We ran LDA on Sc1 Si1 Zn2 in P4/mmm, No. 123 and found that its V/N is 14.8 Å³ per atom.

When Al1 Cu1 Ir1 Pd1 in F-43m, No. 216 (uniaxial strain ε = +0.5% along [110]) is calculated with GAM, the V/N is 13.8 Å³ per atom.

When Cu1 Ga1 Te4 Zn2 in I-42m, No. 121 ((100) biaxial strain, ε = +0.8%) is calculated with r2SCAN, the V/N is 28.1 Å³ per atom.

We ran MACE-MPA-0 (machine-learned potential) on Hf1 Pd1 in P21/m, No. 11 and found that its V/N is 18.7 Å³ per atom.

We ran PBEsol on Pb4 S2 Se1 Sn2 Te3 in C2, No. 5 (remark: doubtful: it relaxed to a cell whose proportions differ from the given one's by over 8%) and found that its V/N is 29.2 Å³ per atom.

When Pt2 Te1 in P63/mmc, No. 194 is calculated with HSE06, the V/N is 19.2 Å³ per atom.

When Au1 Ni1 Rh4 in P4/mmm, No. 123 is calculated with PBEsol, the V/N is 13.6 Å³ per atom.

When In4AuSb5 in Imm2 is calculated with rev-vdW-DF2, the V/N is 35.4 Å³ per atom.